At the r2SCAN level, hexagonal TaNbN₂ (space group P6̄m2, no. 187) shows a density of 11.66 g/cm³, an energy above competing phases of 23 meV/atom, a cohesive energy of 7.32 eV/atom and a states at Fermi level of 0.11 per eV per atom.
At the PBEsol level, tetragonal Sc₂Ti₂ReIn (space group P4/mmm, no. 123) shows a density of 7.19 g/cm³, an energy above competing phases of 117 meV/atom and a states at Fermi level of 1.04 per eV per atom.
At the r2SCAN level, trigonal Zn₄Ta₂O₉ (space group P3̄c1, no. 165) shows a density of 7.77 g/cm³, an energy above competing phases of 31 meV/atom and a cohesive energy of 5.46 eV/atom.
At the r2SCAN level, rhombohedral Ba₄Zr(PO₄)₄ (space group R3̄m, no. 166) shows a density of 4.62 g/cm³, an energy above competing phases of 32 meV/atom and a cohesive energy of 6.00 eV/atom.
At the r²SCAN+rVV10 level, trigonal PbLuMn₂Te₈ (space group P3m1, no. 156) shows a density of 6.82 g/cm³, an energy above competing phases of 118 meV/atom, a cohesive energy of 3.38 eV/atom and a states at Fermi level of 0.26 per eV per atom.
At the r²SCAN+rVV10 level, rhombohedral Cs₄ZnSb₂ (space group R3̄m, no. 166) shows a density of 3.88 g/cm³, an energy above competing phases of -40 meV/atom and a cohesive energy of 2.07 eV/atom.
According to r2SCAN, monoclinic Ni₃SiO₅ (space group C2/m, no. 12) has a density of 5.59 g/cm³, an energy above competing phases of 89 meV/atom and a cohesive energy of 5.34 eV/atom.
In experiments on NaSm3SiS7 (P63), the density is 4.935 g/cm³ (hexagonal, single crystal, calculated from cell, X-ray). According to HSE06, hexagonal NaSm₃SiS₇ (space group P6₃, no. 173) has a density of 4.74 g/cm³ and an energy above competing phases of 32 meV/atom.
According to r2SCAN, orthorhombic Ba₂Hf₂Ge₃O₁₂ (space group P2₁2₁2₁, no. 19) has a density of 6.19 g/cm³, an energy above competing phases of 19 meV/atom and a cohesive energy of 6.08 eV/atom.
At the r2SCAN level, tetragonal Ag₂BeGeTe₄ (space group I4̄, no. 82) shows a density of 5.84 g/cm³, an energy above competing phases of -6 meV/atom and a cohesive energy of 3.00 eV/atom.
At the r²SCAN+rVV10 level, hexagonal LaCd₂ZnP₃ (space group P6₃/mmc, no. 194) shows a density of 5.41 g/cm³, an energy above competing phases of -1 meV/atom and a cohesive energy of 3.44 eV/atom.
According to r2SCAN, K14Cu30Au15 (space group P4/mmm) has a density of 7.63 g/cm³, an energy above competing phases of 56 meV/atom, a cohesive energy of 3.16 eV/atom and a states at Fermi level of 0.18 per eV per atom.
According to r2SCAN, hexagonal Sc₂VC₂N (space group P6₃/mmc, no. 194) has a density of 4.55 g/cm³, an energy above competing phases of 27 meV/atom, a cohesive energy of 6.59 eV/atom and a states at Fermi level of 0.36 per eV per atom.
According to r2SCAN, Fe2Ni3Cu (space group Cmmm) has a density of 8.74 g/cm³, an energy above competing phases of 74 meV/atom, a cohesive energy of 4.54 eV/atom and a states at Fermi level of 0.99 per eV per atom.
According to r²SCAN+rVV10, orthorhombic WMoSe₂S₂ (space group Pmc2₁, no. 26) has a density of 7.19 g/cm³, an energy above competing phases of 21 meV/atom and a cohesive energy of 5.12 eV/atom.
According to r2SCAN, tetragonal cesium hydrogen sulfide (CsSH) (space group I4/m, no. 87) has a density of 3.50 g/cm³, an energy above competing phases of -183 meV/atom and a cohesive energy of 2.93 eV/atom.
At the r2SCAN level, CuZn3C2 (space group P3m1) shows a density of 6.00 g/cm³, an energy above competing phases of 114 meV/atom, a cohesive energy of 3.87 eV/atom and a states at Fermi level of 0.20 per eV per atom.
At the r2SCAN level, PaCuGe (space group P63/mmc) shows a density of 10.74 g/cm³, an energy above competing phases of -27 meV/atom, a cohesive energy of 5.13 eV/atom and a states at Fermi level of 0.50 per eV per atom.
When TiSe2 (P-3m1) is measured, the density is 5.26 g/cm³ (hexagonal). According to r²SCAN+D4, 1T-titanium(IV) selenide (space group P3̄m1, no. 164) has a density of 5.10 g/cm³, an energy above competing phases of -42 meV/atom and a states at Fermi level of 0.16 per eV per atom.
According to r2SCAN, tetragonal Ca₅Fe₂N₄ (space group P4/ncc, no. 130) has a density of 3.06 g/cm³, an energy above competing phases of 44 meV/atom and a cohesive energy of 4.35 eV/atom.
According to r2SCAN, tetragonal Ag₁₀In₆P₇ (space group P4̄m2, no. 115) has a density of 6.52 g/cm³, an energy above competing phases of 69 meV/atom, a cohesive energy of 3.04 eV/atom and a states at Fermi level of 0.19 per eV per atom.
At the r2SCAN level, C15 YFe₂ (space group Fd3̄m, no. 227) shows a density of 6.68 g/cm³, an energy above competing phases of 56 meV/atom, a cohesive energy of 4.44 eV/atom and a states at Fermi level of 1.14 per eV per atom.
According to r2SCAN, trigonal YSc₂Al₉ (space group P3̄m1, no. 164) has a density of 3.29 g/cm³, an energy above competing phases of 21 meV/atom, a cohesive energy of 4.17 eV/atom and a states at Fermi level of 0.32 per eV per atom.
According to r2SCAN, MgAlSiP3 (space group C222) has a density of 2.30 g/cm³, an energy above competing phases of 58 meV/atom and a cohesive energy of 3.90 eV/atom.
According to r²SCAN+rVV10, KGaTe2 (space group C2) has a density of 4.32 g/cm³, an energy above competing phases of 13 meV/atom and a cohesive energy of 3.07 eV/atom.
At the r2SCAN level, trigonal Gd₃O₃N (space group P3̄1m, no. 162) shows a density of 8.01 g/cm³, an energy above competing phases of 216 meV/atom and a cohesive energy of 6.58 eV/atom.
When PdO2 (rutile, P42/mnm) is measured, the density is 7.44 g/cm³ (powder, pycnometric). At the r2SCAN level, PdO2 (space group Pnnm) shows a density of 7.33 g/cm³, an energy above competing phases of -19 meV/atom and a cohesive energy of 3.71 eV/atom.
At the r2SCAN level, monoclinic FeCoSi₂ (space group P2₁/m, no. 11) shows a density of 6.07 g/cm³, an energy above competing phases of 105 meV/atom, a cohesive energy of 4.97 eV/atom and a states at Fermi level of 0.30 per eV per atom.
Measurements on CuS (P63/mmc) find a cohesive energy of 670.2 kJ/mol (standard enthalpy of atomisation at 298 K). Measurements on CuS (covellite, P63/mmc) find a density of 4.681 g/cm³. At the r2SCAN level, tetragonal cupric sulfide (CuS) (space group P4/nmm, no. 129) shows a density of 4.47 g/cm³, a cohesive energy of 3.53 eV/atom and a states at Fermi level of 0.979 per eV per atom.
Measurements on Pb7Bi4Se13 (C2/m) find a density of 8.06 g/cm³ (monoclinic, single crystal, 100 K, X-ray density). At the r²SCAN+rVV10 level, monoclinic Pb₇Bi₄Se₁₃ (space group C2/m, no. 12) shows a density of 7.87 g/cm³, an energy above competing phases of 6 meV/atom and a cohesive energy of 3.36 eV/atom.
Measurements on Nb2BN (Cmcm) find a density of 7.85 g/cm³ (orthorhombic, powder, X-ray density, nitrogen-deficient Nb2BN(1-x), X-ray diffraction). According to r2SCAN, orthorhombic Nb₂BN (space group Cmcm, no. 63) has a density of 7.92 g/cm³, an energy above competing phases of 33 meV/atom, a cohesive energy of 7.02 eV/atom and a states at Fermi level of 0.26 per eV per atom.
According to r2SCAN, monoclinic Dy₄CrMn₃BeB₁₅ (space group Pm, no. 6) has a density of 7.29 g/cm³, an energy above competing phases of 18 meV/atom and a states at Fermi level of 0.23 per eV per atom.